Computed values

We ran r²SCAN on ZrHf$_{2}$S$_{6}$ [R$\bar{3}$, No. 148] ((0001)-plane biaxial strain: +1%) and found that its calculated smallest direct gap is 1.825 eV.
We ran RPBE on ordered ZrSi$_{0.5}$Ge$_{0.5}$O$_{4}$ [Pmmm, No. 47] ((010)-plane biaxial strain: -1%) and found that its calculated smallest direct gap is 1.614 eV.
We ran PBE+D3(BJ) on ordered AlTe$_{0.5}$Se$_{0.25}$S$_{0.25}$ [P3m1, No. 156] ((0001)-plane biaxial strain: -0.8%) and found that its calculated smallest direct gap is 1.229 eV.
When Cu2InGaO4 [P-3m1] (+1.2% biaxial strain in the (0001) plane) is calculated with PBEsol+U, the calculated smallest direct gap is 1.395 eV.